DFT results

- tetragonal Ag1 In1 Mg2 Se4 (space group I$\bar{4}$2m), iron replacing magnesium: DFT-HSE06 donor level (1+/0) above E$_v$ 0.42 eV, donor level (1+/0) below E$_c$ 1.79 eV
- orthorhombic AgCuS (copper silver sulfide) (space group Cmcm), silver vacancy, in the growth regime where the defect forms most readily: r2SCAN with HSE06 band edges formation energy ΔE$_f$ with the Fermi level at the center of the bandgap -0.06 eV
- orthorhombic Cu1 Ga1 S1 Se1 (space group I2$_1$2$_1$2$_1$), selenium antisite on the sulfur site, in the growth regime where the defect forms most readily: r2SCAN with HSE06 band edges charge-state 0 formation energy (E$_F$ at the VB maximum) 0.01 eV
- rhombohedral Ge7 P12 Sr1(10$\bar{1}$1) surface (space group R$\bar{3}$), top layer Sr, then Ge, from the bulk band edges: DFT-r2SCAN electron affinity 2.52 eV
- cubic As7 In8 P1(110) surface (space group F$\bar{4}$3m), top layer In$_4$As$_3$P, then In$_4$As$_4$, from the bulk band edges: DFT-HSE06 electron affinity 4.72 eV
- rhombohedral As3 Hf2 Na1 O12 (space group R$\bar{3}$c), nitrogen replacing oxygen, 36f site at (0.01, 0.19, 0.19), most favorable growth conditions for the defect: r2SCAN with HSE06 band edges formation energy ΔE$_f$ with the Fermi level at the center of the bandgap 3.49 eV
- monoclinic Au3 P7 Sn1 (space group P2$_1$/m), interstitial hydrogen atom: DD-RSH-CAM (remark: further charges may be stable) transition level (1+/1-) above E$_v$ 0.32 eV, transition level (1+/1-) below E$_c$ 0.07 eV
- B1 strontium monoxide, oxygen self-interstitial, in the growth regime where the defect forms most readily: r2SCAN with HSE06 band edges charge-state 0 formation energy (E$_F$ at the VB maximum) 1.66 eV, charge-state -1 formation energy (E$_F$ at the VB maximum) 5.10 eV, charge-state -2 formation energy (E$_F$ at the VB maximum) 7.89 eV
- orthorhombic In1 O4 W1(010) surface (space group Cmmm), top layer O, then InWO$_2$: r2SCAN+U occupied surface-state level above the bulk VBM 0.74 eV, onset of empty surface states below the bulk CB edge 0.25 eV, isotropic surface stress f (tensile positive) 2.0 N/m
- Bi12GeO20 (space group I23), self-trapped electron: DFT-r2SCAN (remark: no self-trapped carrier was found) self-trapping energy 0.00 eV
- m-zirconium(IV) oxide, lanthanum–fluorine defect pair (La$_\text{Zr}$–F$_\text{O}$): DFT-r2SCAN pairing energy (F$_\text{O}^{1+}$ + La$_\text{Zr}^{0}$ → (F$_\text{O}$–La$_\text{Zr}$)$^{1+}$, energy cost of separating the pair) 0.26 eV, pairing energy (F$_\text{O}^{1+}$ + La$_\text{Zr}^{1-}$ → (F$_\text{O}$–La$_\text{Zr}$)$^{0}$, energy cost of separating the pair) 0.44 eV
- rhombohedral Au1 Rh1 S2(11$\bar{2}$0) surface (space group R$\bar{3}$m), top layer Au1 Rh1 S2, then Au1 Rh1 S2, from the bulk band edges: DFT-HSE06 electron affinity 4.60 eV
- hexagonal As1 Cu1 Sr1(10$\bar{1}$2) surface (space group P6$_3$/mmc), top layer CuAs, then 2 Sr, from the bulk band edges: DFT-HSE06 electron affinity 2.57 eV
- orthorhombic In3 P1 S3(010) surface (space group Pmn2$_1$), top layer InS, then S, InS and InP: r2SCAN+rVV10 occupied surface-state level above the bulk VBM 0.23 eV, isotropic surface stress f (tensile positive) 0.4 N/m
- zinc-blende InP (space group F-43m), Ti on In's site: r2SCAN+rVV10 with HSE06 band edges donor level (1+/0) above E$_v$ 0.88 eV, donor level (1+/0) below E$_c$ 0.53 eV; vs experiment: InP (F-43m): defect level below the conduction band 0.54 eV (for Ti, donor, Ti4+/Ti3+, DLTS), defect level below the conduction band 0.63 eV (for Ti, deep donor, Ti3+/Ti4+ transition)
- C18H32MnN2O8P2 (space group P-1), (001) surface, ending in H (out of HPO) over N (out of H2N), C, H (out of C3H3), C, CH, C, C and 2 H, from the bulk band edges: DFT-HSE06 ionization potential 5.59 eV
- triclinic H1 In1 O4 Se1 (space group P$\bar{1}$), zinc replacing indium, 2i position, fractional coordinates 0.31, 0.69, 0.49: DD-RSH-CAM (remark: further charges may be stable) double donor level (2+/1+) above E$_v$ 1.44 eV, double donor level (2+/1+) below E$_c$ 5.45 eV, transition level (1+/1-) above E$_v$ 2.12 eV, transition level (1+/1-) below E$_c$ 4.76 eV
- Y$_x$Ho$_{1-x}$N (x = 0.246) (space group Fm$\bar{3}$m), random solid solution: DFT-r2SCAN volume 14.4 Å³ per atom
- tetragonal Ga3 Os1 (space group P4$_2$/mnm), electron trapped by its own lattice distortion: DFT-r2SCAN (remark: no self-trapped carrier was found) self-trapping energy 0.00 eV
- triclinic K5 Mo4 Na3 O16 (space group P1), oxygen vacancy, site at 0.76 0.05 0.67, multiplicity 1, Wyckoff letter a: DFT-HSE06 transition level (2+/0) above E$_v$ 3.78 eV, transition level (2+/0) below E$_c$ 2.10 eV
- ScAsS3 (space group Pnma), interstitial As, in the growth that favours it most: r2SCAN+rVV10 with HSE06 band edges (remark: further charges may be stable) formation energy ΔE$_f$ with the Fermi level at the center of the bandgap 0.69 eV
- zinc-blende boron monoarsenide, Cr$_\text{i}$ migration, 1+ charge state, unpaired electrons: 5: RPA+ on HSE06's orbitals (remark: this method missed its lab check) migration energy E$_m$ for 3D transport 1.67 eV
- monoclinic Ca3 P14 Si8 (space group P2$_1$/c), electron trapped by its own lattice distortion: DFT-r2SCAN (remark: no self-trapped carrier was found) self-trapping energy 0.00 eV
- tetragonal Be1 Cd1 S2 (space group I$\bar{4}$2d), vanadium replacing cadmium: r2SCAN with HSE06 band edges number of unpaired electrons (q = +2) 1, number of unpaired electrons (q = +1) 2, number of unpaired electrons (q = 0) 3, number of unpaired electrons (q = -1) 4